compound	space group	functional	shear modulus [GPa]	Young's modulus [GPa]	lab value
orthorhombic CsMg2P3O10	Pbcn, no. 60	r²SCAN	23	60	-
orthorhombic CaPtZn2	Cmcm, no. 63	r²SCAN	23	60	-
Lu7Y8InO16(O2)8	Cm	r²SCAN	69	181	-
hexagonal SrCu2Al3	P6/mmm, no. 191	r²SCAN	61	147	-
orthorhombic CeFe6Ga6	Immm, no. 71	r²SCAN	69	171	-
RuNbO4	Cmmm	r²SCAN	84	227	-
Cu2MgSiSe3S	Cm	r2SCAN+rVV10	27	72	-
orthorhombic HfGaGe	Cmcm, no. 63	r2SCAN+rVV10	79	195	-
trigonal Zr3Mn8Zn	P3m1, no. 156	r²SCAN	59	142	-
monoclinic Al2Te2Se	Cc, no. 9	r²SCAN	18	45	-
orthorhombic TbRhSb	Pnma, no. 62	r²SCAN	45	120	-
orthorhombic BiMoO4	Cmcm, no. 63	r²SCAN	66	171	-
tetragonal Pr2BeSb4	P-4m2, no. 115	r²SCAN	34	87	-
CaRu2Ge2	I4/mmm	r²SCAN	56	144	-
hexagonal TiNbGa	P6_3/mmc, no. 194	r²SCAN	87	220	-
cubic Zr3AlN	Pm-3m, no. 221	r2SCAN+rVV10	19.4	55.8	-
monoclinic NiVO4	C2/c, no. 15	r²SCAN	56	141	-
orthorhombic CsYCdSe3	Cmcm, no. 63	r2SCAN+rVV10	18	44	-
anti-CdI2-type Ti2O	P-3m1	r2SCAN+rVV10	123	307	-
monoclinic Sc4SeS4	Cm, no. 8	r2SCAN+rVV10	53	130	-
orthorhombic CaSiO3	P2_12_12_1, no. 19	r²SCAN	37	87	-
AlB2-type TiB2	-	r²SCAN	266	596	shear modulus 259 GPa (ceramic, extrapolated to zero porosity), Young's modulus 510 GPa (fiber)
L12 Mn3Sb	Pm-3m	r²SCAN	43	106	-
orthorhombic LaO(O2)	Cmcm, no. 63	r2SCAN+rVV10	44	116	-
cubic ordered In0.25Al0.75Sb	P-43m, no. 215	r2SCAN+rVV10	29	74	-
tetragonal RhCu3	I4/mmm, no. 139	r²SCAN	55	149	-
tetragonal Sc2MoO6	P4_2/mnm, no. 136	r²SCAN	89	233	-
Sc2MgO	R-3m	r2SCAN+rVV10	43	109	-
tetragonal TaMnPt2	I4/mmm, no. 139	r²SCAN	110	284	-
tetragonal Mn2Fe3Al4	I4/mmm, no. 139	r²SCAN	74	185	-
orthorhombic Hf4MnN2	Cmcm, no. 63	r²SCAN	124	301	-
shandite Ni3Sn2S2	-	r²SCAN	40	104	-